{"compound": "Al2 Ga1 N2 Sb1", "space_group": "I-4m2", "method": "PET-OMat-S (machine-learned potential)", "volume [Å³ per atom]": 16.2}